Computed values

Co1 Nb1 Y1 (space group #139) by DFT (r2SCAN) -> volume 20.0 Å³/atom
Co1 P3 Sr4 (space group #11) by DFT (r2SCAN) -> volume 28.1 Å³/atom